crystal  system  functional  remark  result
clean TiN(100)  reaction [C8H17O3P]H* + MoCl5 → [C8H17O3P]MoCl4* + HCl at a full inhibitor layer of octylphosphonic acid (bound by OctPO3H2 → PC8H18O3* + ½ H2; 5.0 per nm²), at a gas pressure of 10 Pa, in a 1.78 nm² simulation cell  transition-state theory on r2SCAN+rVV10  not checked against measurements; a higher saddle may lie on the way; with estimated vibrations  lg(k_rev/s⁻¹), T = 400 °C 3.7; log10 γ (γ = reaction probability per collision) at 400 °C -4.0
bare (0001) face of ruthenium  bis(hexafluoroacetylacetonato)copper adsorbed on a full inhibitor layer of aniline (bound by aniline → C6H6N* + ½ H2; 1.9 per nm²), simulation cell cross-section 1.57 nm²  rev-vdW-DF2//r2SCAN+rVV10  not checked against measurements  molecular adsorption energy, E(surface + molecule) − E(surface) − E(molecule) -1.96 eV
bare (111) face of copper  tricarbonyl(trimethylenemethane)ruthenium adsorbed on a full inhibitor layer of isopropanol (bound by iPrOH → C3H7O* + ½ H2; 3.4 per nm²), less one molecule per cell,, simulation cell cross-section 1.48 nm²  r2SCAN+rVV10  it binds more strongly between the inhibitors; the inhibitors move aside, over an unknown barrier  minimum interatomic distance between C of the adsorbed molecule and Cu of the substrate surface 1.96 Å; vertical distance of the precursor's Ru above the undisturbed layer's highest heavy atom -0.7 Å; Bader net charge of the adsorbate -0.75 e
methylated amorphous SiO2 (a model of SiOCH), with 2.8 Si-CH3 and 1.4 OH per nm², carrying the product of O-H* + Ru(acac)2(CO)2 → O-Ru(acac)(CO)2* + Hacac  reaction Ru(acac)(CO)2* + H2 → RuH(CO)2* + Hacac, at a gas pressure of 10 Pa, in a 1.45 nm² simulation cell  transition-state theory on HSE06-D3(BJ)//r2SCAN+rVV10  not checked against measurements; one patch of a glass that a learned potential made; the slab may have a lower form  activation energy for reaction out of the adsorbed state from the Arrhenius equation at 250 °C 0.77 eV; lg(k/s⁻¹) for the reaction starting from the adsorbed state, 250 °C 5.3; lg(k_rev/s⁻¹), T = 250 °C 1.4; Arrhenius activation energy for desorption of the gaseous product at 250 °C 1.34 eV; log10(k_des/s⁻¹) of the gaseous product at 250 °C 5.1; log10 γ (γ = reaction probability per collision) at 250 °C -7.6
pristine amorphous HfO₂  reaction Hf(NMe2)4 → Hf(NMe2)3* + NMe2* (Hf(NMe2)4 = tetrakis(dimethylamido)hafnium) at a full inhibitor layer of aniline (bound by aniline → C6H6N* + H*; 1.7 per nm²), less one molecule per cell,, simulation cell cross-section 1.19 nm²  rev-vdW-DF2//r2SCAN+rVV10  not checked against measurements; one patch of a glass that a learned potential made; other bonds change too; the reference layer relaxed to a lower form  reaction energy from the separated reactants to the adsorbed products -3.49 eV
bare (110) face of tungsten  reaction [C6H6N]* + Hf(MeCp)2Me(OMe) → Me* + [C6H6N]Hf(MeCp)2(OMe)* (Hf(MeCp)2Me(OMe) = methoxo(methyl)bis(methylcyclopentadienyl)hafnium) at a full inhibitor layer of aniline (bound by aniline → C6H6N* + ½ H2; 2.7 per nm²), at a gas pressure of 10 Pa, in a 1.48 nm² simulation cell  transition-state theory on rev-vdW-DF2//r2SCAN+rVV10  not checked against measurements; an unconfirmed saddle; with estimated vibrations  log10 of the net rate per site in s⁻¹ at 150 °C, ignoring competing reactions -10.6; log10 of the net rate per site in s⁻¹ at 250 °C, ignoring competing reactions -9.6; log10 of the net rate per site in s⁻¹ at 350 °C, ignoring competing reactions -9.3
disordered RuO2 layer on Ru(0001), with 3.8 OH per nm² (a model of ruthenium's native oxide)  reaction RuCp2 → C10H9Ru* + H* (by C-H scission; RuCp2 = bis(cyclopentadienyl)ruthenium), 1.57 nm² cell  optB88-vdW//r2SCAN+rVV10  not checked against measurements; its electronic state is in doubt; one patch of a glass that a learned potential made  ΔE_rxn (separated reactants → adsorbed products, surface annealed) -0.44 eV